Compound & System & Functional & Remark & Average mass-only phonon-defect scattering rate at 1 THz [ns⁻¹] & Average mass-only phonon-defect scattering rate at 1.5 THz [ns⁻¹] & Average mass-only phonon-defect scattering rate at 2 THz [ns⁻¹] & Average mass-only phonon-defect scattering rate at 3 THz [ns⁻¹] & Average mass-only phonon-defect scattering rate at 4 THz [ns⁻¹] & Average mass-only phonon-defect scattering rate at 6 THz [ns⁻¹] \\
\hline
wurtzite GaN & Cu substitutional on Ga, 1×10^20 uncharged defects per cm³, each with 2 unpaired electrons & HSE06 (partly with r2SCAN force constants) + T-matrix and Boltzmann transport & the same calculation in r2SCAN missed its lab check; leaves out scattering by the defect's spin or reorientation; rough, as its electronic state depends on the k-points & 0.00034 & 0.0018 & 0.0059 & 0.036 & 0.18 & 1.2 \\